r2SCAN+rVV10 gives Sb0.1Te0.9 glass (remark: a learned potential made the glass; this method failed its lab check; its conductivities tend to be low) a k_AF (T = 600 K) of 0.151 W/m-K. r2SCAN predicts that glassy Co60Fe21Nb12Ta7 (remark: a learned potential made the glass) has a density d of 9.47 g/cm3.